DFT results

* monoclinic ordered LiTa₀.₅Nb₀.₅O₃ (C2/m): GGA-PBEsol shortest Nb–X distance (X in the first shell) 1.945 Å, distance from niobium to the furthest atom in its first coordination sphere 2.037 Å
* ScCdInO4 (R3m): AM05 cell volume per atom 14 A^3/atom
* rhombohedral Sn₂HfSiO₈ (R3m): LAK calculated energy band gap 3.5 eV
* monoclinic AgCu₄ (C2/m): GGA-PBEsol cell volume per atom 12 A^3/atom
* orthorhombic Ti₂TaVO₈ (Pmm2), applied [100]–[001] shear of +3%: GGA-PBEsol DOS within ~0.4 eV of EF 0.305 states/eV per atom, spin polarisation of the electronic states near the Fermi level 51.31 %, largest local magnetic moment (spin contribution) 1.300 Bohr magnetons, strain energy 2.031 meV atom⁻¹, shear stress τ 1.264 GPa
* trigonal Pd₃P₂S₈ (palladium thiophosphate) (P3̄m1): PBE+D3(BJ) lowest zone-center optical phonon frequency (negative if imaginary) 79.21 1/cm, mean high-frequency relative permittivity 7.241, long-wavelength refractive index n∞ averaged over polarisation directions 2.691
* hexagonal LiCl (lithium chloride) (P6₃/mmc): GW (G₀W₀@PBE) calculated lowest direct band-gap energy E_dir 8.896 eV; vs measured: LiCl (NaCl structure, Fm-3m): band gap 9.4 eV
* WTe₂ (tungsten ditelluride), 2D sheet, uniaxial ε = -1.5% along the shortest lattice translation: GGA-PBE average electron effective mass 0.32 m_e
* BaCo2SbAsO8 (R3): r²SCAN largest local magnetic moment (spin contribution) 2.676 Bohr magnetons
* monoclinic Cd₃In₂SiO₈ (Cm): MACE-MPA-0 (machine-learned potential) E_f -1.7 eV atom⁻¹
* Mn6Pt5Cu (Pmmm): PET-OMat-S (machine-learned potential) E_f -0.3 eV atom⁻¹
* orthorhombic HfTiN (Pmn2₁): PET-OMAD-S (machine-learned potential) Voigt–Reuss–Hill shear modulus 110.0 GPa, Young's modulus (Voigt–Reuss–Hill average) 273.7 GPa
* GeSc2Se2Te2 (I-4m2), +1.5% biaxial strain in the (001) plane, other dimensions held: GGA-PBEsol average nearest-neighbour interatomic distance 2.781 Å, shortest Sc–X distance (X in the first shell) 2.723 Å, distance from scandium to the furthest atom in its first coordination sphere 2.844 Å
* trigonal PtSSe (P3m1): optB88-vdW DOS within ~0.4 eV of EF 0.204 states/eV per atom
* GeSb2Se4 (I-4m2), at 1.5 GPa: PET-OMAD-S (machine-learned potential) cell volume per atom 25 A^3/atom
* monoclinic YSc₂AlN₄ (Cm): PET-OMAD-S (machine-learned potential) cell volume per atom 11 A^3/atom
* hexagonal ordered W₀.₇₅Mo₀.₂₅Se₂ (P6̄m2), (0001)-plane biaxial strain: -1%: GFN1-xTB (tight binding) cell volume per atom 19 A^3/atom
* rhombohedral GaBPSb (R3m): r²SCAN calculated energy band gap 0.9 eV
* rhombohedral ordered Sn₀.₅Ge₂.₅N₄ (R3̄m): GGA-PBEsol average electron effective mass 0.14 m_e
* trigonal ordered HfS₀.₂₅Se₁.₅Te₀.₂₅ (P3m1), uniaxial strain ε = -3% along [11̄00]: PBE+D3(BJ) average lateral strain 0.564 %
* orthorhombic Ba₁₀InAl₁₀Pb (Pmm2): r²SCAN E_f -0.4 eV atom⁻¹
* monoclinic ordered Hf₀.₈₇₅Zr₀.₁₂₅C (C2/m), under 2.5 GPa pressure: LDA DOS within ~0.4 eV of EF 0.141 states/eV per atom
* tetragonal NbCo₂Pt (P4/mmm), in the unit cell of NbCo₂Ni: r²SCAN average nearest-neighbour interatomic distance 2.547 Å, average distance from the Pt site to its 12 nearest neighbors 2.561 Å
* monoclinic ordered Mg₀.₅Cd₀.₂₅Zn₀.₂₅Se (Pm), uniaxial strain ε = -2% along [100]: PET-MAD-S 1.6 (machine-learned potential) lowest zone-center optical phonon frequency (negative if imaginary) 45.00 1/cm